Calculations on a neutral platinum-site vacancy (VPt) (10-fold site) in MoPt2Si3 (molybdenum platinum silicide) (space group #26) (24-atom cell) with DFT (PBEsol) yield a density of states within about 0.4 eV of the Fermi energy of 0.264 states/eV per atom.
Calculations on substitutional bismuth on the antimony site (BiSb) (site 2 of 2) in In4Sb3Se (space group #121) (1 in 12) with DFT (PBEsol) yield a density of states within about 0.4 eV of the Fermi energy of 0.296 states/eV per atom.
Calculations on intermetallic LaCoAl (space group #57) with hybrid DFT (HSE06) (remark: doubtful: it relaxed to a cell whose proportions differ from the given one's by over 8%) yield a density of states within about 0.4 eV of the Fermi energy of 0.359 states/eV per atom.
Calculations on TiCoSi (titanium cobalt silicide) (space group #189) with MS-PBEl yield a density of states within about 0.4 eV of the Fermi energy of 0.622 states/eV per atom.
With rVV10, we obtain for a neutral sulfur-site vacancy (VS) (site 5 of 6) in TiMo3S6Te2 (space group #1) (24-atom cell) (remark: doubtful: it relaxed to a cell whose proportions differ from the given one's by over 8%) a density of states within about 0.4 eV of the Fermi energy of 0.565 states/eV per atom.
Calculations on substitutional chromium on the tungsten site (CrW) in intermetallic Ti3W3Al2 (space group #155) (1 in 12) with BLYP yield a density of states within about 0.4 eV of the Fermi energy of 1.094 states/eV per atom.
With HSE12, we obtain for a neutral B interstitial in Ta2NbN3 (space group P63/mmc) (48-atom cell) a density of states within about 0.4 eV of the Fermi energy of 0.217 states/eV per atom.
With DFT (PBEsol), we obtain for Pt5AlSi (platinum aluminum silicide) (space group #123) a density of states within about 0.4 eV of the Fermi energy of 0.441 states/eV per atom.
Calculations on Ta5WCN5 (space group #6) with DFT (PBEsol) yield a density of states within about 0.4 eV of the Fermi energy of 0.160 states/eV per atom.
Calculations on TiMo2NbSe8 (titanium molybdenum niobium selenide) (space group #25) with r2SCAN+rVV10 yield a density of states within about 0.4 eV of the Fermi energy of 0.538 states/eV per atom.
Calculations on Ti4AgZn (space group P4/mmm) with DFT (r2SCAN) yield a density of states within about 0.4 eV of the Fermi energy of 0.714 states/eV per atom, a G_VRH of 59.68 GPa, a polycrystalline Young's modulus (Hill) of 153.9 GPa, a single-crystal elastic constant C11 of 203.8 GPa, a single-crystal elastic constant C12 of 52.90 GPa and a single-crystal elastic constant C13 of 109.6 GPa.
With r2SCAN+SOC, we obtain for Sr4Ga3Ge (strontium gallium germanide) (space group #25) a density of states within about 0.4 eV of the Fermi energy of 0.603 states/eV per atom.
Calculations on a neutral aluminum-site vacancy (VAl) (site 1 of 3) in intermetallic Sr2Pt3PdAl4 (space group #115) (30-atom cell) with HSEsol yield a density of states within about 0.4 eV of the Fermi energy of 0.374 states/eV per atom.
Calculations on substitutional carbon on the selenium site (CSe) in cubic PdSe2 (1 in 16) with hybrid DFT (HSE06) yield a density of states within about 0.4 eV of the Fermi energy of 0.422 states/eV per atom.
With DFT (PBEsol), we obtain for a neutral tungsten-site vacancy (v_W) in intermetallic V3W (space group #225) (32-atom cell) a density of states within about 0.4 eV of the Fermi energy of 1.339 states/eV per atom.
Calculations on substitutional gold on the nickel site (AuNi) (site 3 of 4) in intermetallic CoPdNi (space group #156) (25% Au) with AM05 yield a density of states within about 0.4 eV of the Fermi energy of 1.122 states/eV per atom, a spin polarization ratio near the Fermi energy of -57.11 %, a net spin magnetisation per cell of 9.949 μ_B and a largest on-site spin moment of 1.841 μ_B.
With vdW-DF-cx, we obtain for Sb substituting for Ru in Sr3Ru2O7 (space group Ccce) (1 in 8) a density of states within about 0.4 eV of the Fermi energy of 0.451 states/eV per atom, a spin polarization ratio near the Fermi energy of -18.52 %, a net spin magnetisation per cell of 10.15 μ_B and a largest on-site spin moment of 1.022 μ_B.
Calculations on SnGe (space group Cm) with DFT (PBEsol) yield a density of states within about 0.4 eV of the Fermi energy of 0.164 states/eV per atom.
With DFT (LDA), we obtain for a neutral Sc-on-Sn antisite (site 1 of 2) in ScPt12Sn3 (space group P4/mmm) (32-atom cell) a density of states within about 0.4 eV of the Fermi energy of 0.487 states/eV per atom.
Calculations on La3In4Ge (lanthanum indium germanide) (space group #140) with HSEsol yield a density of states within about 0.4 eV of the Fermi energy of 0.495 states/eV per atom.
With DFT (PBEsol), we obtain for substitutional tin on the antimony site (SnSb) (next to 6 Zr) in HfZrBiSb (hafnium zirconium bismuth antimonide) (space group #164) (1 in 8) a density of states within about 0.4 eV of the Fermi energy of 0.402 states/eV per atom.
With hybrid DFT (HSE06), we obtain for substitutional palladium on the copper site (PdCu) (site 3 of 3) in intermetallic Sr2Cu4Ga3Sn (space group #115) (25% Pd) a density of states within about 0.4 eV of the Fermi energy of 0.372 states/eV per atom.
With vdW-DF2, we obtain for TiVS2 (titanium vanadium sulfide) (space group #162) a density of states within about 0.4 eV of the Fermi energy of 0.988 states/eV per atom.
Calculations on intermetallic Ti2Ir (space group #139) with DFT (LDA) yield a density of states within about 0.4 eV of the Fermi energy of 0.568 states/eV per atom.
With DFT (PBEsol), we obtain for a neutral Pt-on-Ni antisite (next to 1 Ge and 5 Si) in PtNi5GeSi5 (space group Pm) (24-atom cell) a density of states within about 0.4 eV of the Fermi energy of 0.269 states/eV per atom.
With optPBE-vdW, we obtain for substitutional oxygen on the boron site (OB) in RuB2 (ruthenium boride) (space group #59) (1 in 16) a density of states within about 0.4 eV of the Fermi energy of 0.257 states/eV per atom.
With DFT (r2SCAN), we obtain for a neutral cobalt-site vacancy (VCo) in ThCr2Si2-type SrCo2Si2 (25-atom cell) a density of states within about 0.4 eV of the Fermi energy of 0.447 states/eV per atom.
With optB88-vdW, we obtain for intermetallic LaCu2Zn4 (space group #139) a density of states within about 0.4 eV of the Fermi energy of 0.314 states/eV per atom.
With DFT (r2SCAN), we obtain for YRu4As2P10 (space group #1) a density of states within about 0.4 eV of the Fermi energy of 0.209 states/eV per atom and an enthalpy of mixing ΔH_mix from the Im-3 end members YRu4P12 and YRu4As12 of 15.02 meV per atom.
Calculations on substitutional oxygen on the carbon site (OC) (site 1 of 2) in Zr8Al2C3N3 (space group #164) (1 in 9) with hybrid DFT (HSE06) yield a density of states within about 0.4 eV of the Fermi energy of 0.274 states/eV per atom.
With BEEF-vdW, we obtain for Ir2AuTe4 (iridium gold telluride) (space group #227) a density of states within about 0.4 eV of the Fermi energy of 0.383 states/eV per atom.
With hybrid DFT (HSE06), we obtain for intermetallic V3PdCu (space group #107) a density of states within about 0.4 eV of the Fermi energy of 0.607 states/eV per atom.